First-principles data

[r2SCAN and r2SCAN+rVV10] AgAl3As2Te2 (space group P-4m2) (remark: signs depend on the cell's orientation): Pockels tensor component r51 = -1.28 pm/V, Pockels tensor component r13 = -1.24 pm/V
[r2SCAN] Ga2 S1 Si1 (space group No. 122) (remark: signs depend on the cell's orientation): Pockels tensor component r63 = 3.23 pm/V, Pockels tensor component r41 = 2.65 pm/V
[r2SCAN and r2SCAN+rVV10] KB5O6(OH)4·2H2O (space group Aea2) (remark: signs depend on the cell's orientation): Pockels tensor component r42 = -1.10 pm/V, Pockels tensor component r23 = -0.82 pm/V, Pockels tensor component r33 = 0.66 pm/V, Pockels tensor component r51 = 0.09 pm/V, Pockels tensor component r13 = 0.06 pm/V
[r2SCAN and r2SCAN+rVV10] Sr2SnSeS3 (space group Ama2) (remark: signs depend on the cell's orientation): Pockels tensor component r42 = 3.24 pm/V, Pockels tensor component r23 = 2.56 pm/V, Pockels tensor component r13 = -2.49 pm/V, Pockels tensor component r51 = -1.61 pm/V, Pockels tensor component r33 = 1.47 pm/V
[r2SCAN] Ge1 O8 Ti3 (space group No. 21) (remark: signs depend on the cell's orientation): Pockels tensor component r63 = -6.55 pm/V, Pockels tensor component r41 = -5.27 pm/V, Pockels tensor component r52 = -3.48 pm/V
[r2SCAN] B1 Ge1 Li1 O4 (space group No. 82) (remark: signs depend on the cell's orientation): Pockels tensor component r51 = -1.21 pm/V, Pockels tensor component r13 = -1.17 pm/V, Pockels tensor component r41 = 0.44 pm/V, Pockels tensor component r63 = 0.16 pm/V
[r2SCAN] Li3VO4 (space group Pmn21) (remark: signs depend on the cell's orientation): Pockels tensor component r13 = -0.61 pm/V, Pockels tensor component r51 = -0.58 pm/V, Pockels tensor component r42 = -0.46 pm/V, Pockels tensor component r33 = 0.27 pm/V, Pockels tensor component r23 = -0.25 pm/V
[r2SCAN] Bi2 O5 S1 (space group No. 1) (remark: signs depend on the cell's orientation): Pockels tensor component r22 = 11.1 pm/V, Pockels tensor component r31 = -9.40 pm/V, Pockels tensor component r21 = -6.89 pm/V, Pockels tensor component r11 = -6.72 pm/V, Pockels tensor component r51 = 5.46 pm/V, Pockels tensor component r61 = 3.88 pm/V
[r2SCAN] B1 Ca1 Ga1 O4 (space group No. 37) (remark: signs depend on the cell's orientation): Pockels tensor component r33 = 1.17 pm/V, Pockels tensor component r23 = -0.67 pm/V, Pockels tensor component r42 = -0.60 pm/V, Pockels tensor component r13 = -0.51 pm/V, Pockels tensor component r51 = -0.49 pm/V
[r2SCAN and r2SCAN+rVV10] ordered CdSe0.5S0.5 (space group No. 156) (remark: signs depend on the cell's orientation): Pockels tensor component r33 = 3.53 pm/V, Pockels tensor component r13 = -1.47 pm/V, Pockels tensor component r51 = -1.40 pm/V, Pockels tensor component r22 = 0.33 pm/V
[r2SCAN] wurtzite-stannite Cu2CdSiSe4 (remark: signs depend on the cell's orientation): Pockels tensor component r33 = 2.33 pm/V, Pockels tensor component r23 = -1.37 pm/V, Pockels tensor component r42 = -1.08 pm/V, Pockels tensor component r13 = -1.05 pm/V, Pockels tensor component r51 = -1.02 pm/V
[r2SCAN] zinc orthotellurate (Zn3TeO6) (space group No. 146) (remark: signs depend on the cell's orientation): Pockels tensor component r33 = 1.29 pm/V, Pockels tensor component r13 = 0.93 pm/V, Pockels tensor component r11 = 0.80 pm/V, Pockels tensor component r22 = 0.41 pm/V, Pockels tensor component r51 = -0.27 pm/V, Pockels tensor component r41 = -0.04 pm/V